First-principles data

## 4H-silicon carbide, Mg_Si-Si_C pair, on the quasi-cubic site of C and the quasi-cubic site of Si, net spin 1 μB at charge -1 and 0 μB at charge -2
DD-r²SCAN + one-dimensional multiphonon theory with HSE06 coupling results
remark: the pair isn't bound at some charges; depends on where the coupling is taken; such values missed their lab check badly, and real capture can be far faster
direct MPE electron capture cross section at 300 K (initial charge -1): 1.8e-20 cm²

## tetragonal hafnium silicate in I4₁/amd, No. 141, point defect N_O, M_tot = 2 μ_B at q = +3, M_tot = 1 μ_B at q = +2, metastable state at q = +2
DD-r²SCAN + one-dimensional multiphonon theory with HSE06 coupling results
remark: one charge is never the lowest (negative U); the same atoms are lower as another defect; the spin is unsure; the repulsion is overstated; such values missed their lab check badly, and real capture can be far faster
direct non-radiative multiphonon capture cross-section for holes at 300 K, defect initially in charge state +2: 4.8e-22 cm²

## monoclinic hafnium oxide in P2₁/c, No. 14, Sc_Hf-Cuᵢ pair, total magnetic moment 1 μB for q = +1 and 0 μB for q = 0
HISS + one-dimensional multiphonon theory with HSE06 coupling results
remark: other routes probably dominate; depends on where the coupling is taken; such values missed their lab check badly, and real capture can be far faster
direct MPE electron capture cross section at 300 K (initial charge +1): 3.8e-21 cm²

## β-Ga2O3 in C2/m, Li on Ga's site next to interstitial H, on the Ga site with 4 O neighbours at a mean 1.84 Å, net spin 1 μB at charge 0 and 0 μB at charge -1
r²SCAN + one-dimensional multiphonon theory with HSE06 coupling results
remark: other routes probably dominate; such values missed their lab check badly, and real capture can be far faster
direct MPE electron capture cross section at 300 K (initial charge 0): 7.2e-22 cm²

## β-silicon nitride in P6₃/m, No. 176, Mg_Si-Ti_Si pair, M_tot = 0 μ_B at q = 0, M_tot = 1 μ_B at q = -1, metastable state at q = -1
r²SCAN + one-dimensional multiphonon theory with HSE06 coupling results
remark: the spin is unsure; one vibration describes it poorly; the carrier changes its orbital on the way; the carrier moves to other atoms on the way, and a lower barrier may exist; such values missed their lab check badly, and real capture can be far faster
direct MPE electron capture cross section at 300 K (initial charge 0): 8.1e-21 cm²